## Al7BN8 [Cm]
r²SCAN+rVV10 results
cell volume per atom: 10 Å3/atom

## CoGaAl2O6 [R3], (11-20) surface, no spin
DFT (r2SCAN) results
remark: may be polar
specific surface energy: 2.2 J m-2

## Li13Zn11N12 [P1], (010) surface
DFT (r2SCAN) results
specific surface energy: 1.1 J m-2

## Al31Sn16BiTe16 [P2]
HSEsol results
E_form: -0.1 eV/atom